1. molybdenum cobalt iridium silicide MoCo₂IrSi₅ (Cm): r²SCAN mean distance d_avg of the 8 nearest atoms from the Ir site 2.465 Å